Simulation summary

## gallium monophosphide (GaP) in F4̄3m, No. 216, P primary knock-on atom (PKA), bonded to 4 Ga, 144-atom cell at 0 K, kicked about 3° off [111], 68° from pointing at a bonded neighbour, on a line that passes 2.0 Å from the Ga atom 4.0 Å ahead
r²SCAN molecular dynamics results
remark: not checked against measurements
stored defect energy after relaxation (11.9 eV PKA): 3.68 eV
stored defect energy after relaxation (13.1 eV PKA): 3.68 eV
stored defect energy after relaxation (14.3 eV PKA): 7.45 eV

## tungsten(IV) sulfide (WS₂), S primary knock-on atom (PKA), 2H polytype, bonded to 3 W, 150-atom cell at 0 K, at r2SCAN+rVV10's lattice, kicked along [-1 0.24 0.76 0.03], 38° from pointing at a bonded neighbour, on a line that passes 0.9 Å from the S atom 3.0 Å ahead
r²SCAN molecular dynamics results
remark: not checked against measurements
stored defect energy after relaxation (20.6 eV PKA): 7.16 eV

## disilicon dinitride oxide (Si₂N₂O), O primary knock-on atom (PKA), sinoite structure, axes c < b < a, bonded to 2 Si, 200-atom cell at 0 K, kicked about 3° off [001], 79° from pointing at a bonded neighbour, on a line that passes 0.2 Å from the O atom 4.8 Å ahead, one trajectory after a recoil of 17.2 eV
HSE06 on r²SCAN geometries results
remark: not checked against measurements
excess energy of the relaxed damaged cell over the undamaged cell: 8.60 eV